Calculated properties

PBE0-D3(BJ)/SMD//B3LYP-D4 run on the aqueous cleavage of the Si-N bond of Si(NH2)2(OH)-NHSiH3 (a cluster model of silicon nitride) by H3PO4, 1 further explicit water, etchant at 1 mol/L, associative path (remark: this method missed its lab check; no saddle was found, so a constrained structure stands in for it) finished: ΔG(TS4) vs. separated reactants (Si–N cleavage, 25 °C) = -42.2 kJ mol⁻¹
r²SCAN-D4/SMD//B3LYP-D4 run on rupture of the Si–O linkage of Si(OH)3–OSi(CH3)3 by aqueous H3PO4, as a cluster model of a silylated oxide or low-k film, 3 further explicit waters, etchant at 1 mol/L, associative path (remark: this method missed its lab check) finished: fourth transition-state free energy with respect to infinitely separated reactants (hydrogen transfer, 25 °C) = 66.8 kJ mol⁻¹, G_rel of the 4th intermediate (adduct, 25 °C, separated reactants as reference) = 69.4 kJ mol⁻¹, free energy of the product complex with respect to the isolated reactants at 25 °C = 19.8 kJ mol⁻¹
ωB97M-V/C-PCM//B3LYP-D4 run on aqueous Si(OSiH3)F2-OSiH3 + F⁻ reaction (Si–O cleavage, SiO2 cluster model), 4 further explicit waters, etchant at 1 mol/L, associative path (remark: this method missed its lab check; in ωB97M-V/SMD it lies below a neighboring minimum, so is no barrier from that side) finished: ΔG(TS4) vs. separated reactants (Si–O cleavage, 25 °C) = 20.9 kJ mol⁻¹
r²SCAN-D4/SMD//B3LYP-D4 run on V–O bond cleavage in VO(OH)2-OVO(OH)2 (a cluster model of V2O5) by H2O2 in aqueous solution with the reagent's O–O bond left intact, 3 further explicit waters, etchant at 1 mol/L, a path on which the metal first binds the new group (remark: this method missed its lab check; includes the metal's uptake of water; the metal may hold too few waters; forms with a further bridge, which can be much lower, were left out) finished: ΔG(TS4) vs. separated reactants (V–O cleavage, 25 °C) = 16.3 kJ mol⁻¹, free energy of the product complex with respect to the isolated reactants at 25 °C = 5.9 kJ mol⁻¹
ωB97M-V/C-PCM//B3LYP-D4 run on aqueous VO(OH)2-OVO(OH)2 + HF2⁻ reaction (V–O cleavage, V2O5 cluster model), 3 further explicit waters, etchant at 1 mol/L, a path on which the metal first binds the new group (remark: this method missed its lab check; includes the metal's uptake of water; the metal may hold too few waters; forms with a further bridge, which can be much lower, were left out) finished: ΔG(TS4) vs. separated reactants (V–O cleavage, 25 °C) = 14.2 kJ mol⁻¹, free energy of the product complex with respect to the isolated reactants at 25 °C = -10.6 kJ mol⁻¹